DFT results

Formula; System; Theory; Remark; Barrier height measured from the adsorbed state [eV]; Apparent activation energy relative to the separated reactants [eV]
amorphous SiO₂ film surface with an areal OH density of 4.1/nm²; reaction O-H* + SiH2I2 → O-SiHI2* + H2, lateral cell area: 1.45 nm²; r2SCAN+rVV10; "this method missed its lab check on barriers; one patch of a glass that a learned potential made; the slab has a lower form"; 1.31; 0.62